{"compound": "MgO", "space_group": "Fm-3m", "system": "vanadium (V, which isn't a vacancy) on Mg's site, charge +1, spin 1, about D4h symmetry, nucleus: V with 6 O at 2.02 to 2.08 Å, part of the defect and with the most spin", "method": "HSE06", "remark": "transition-metal guests' couplings missed their lab check; the orbital term is left out, and may be large", "principal ⁵¹V hyperfine value (smallest in size) [MHz]": -21.2, "principal ⁵¹V hyperfine value (middle in size) [MHz]": -181, "principal ⁵¹V hyperfine value (largest in size) [MHz]": -181, "core-polarization part of the isotropic ⁵¹V hyperfine coupling [MHz]": -236}